With r²SCAN, we obtain for MgTiGa2 (P4/mmm) a density of states within about 0.4 eV of the Fermi energy of 0.386 states/eV per atom.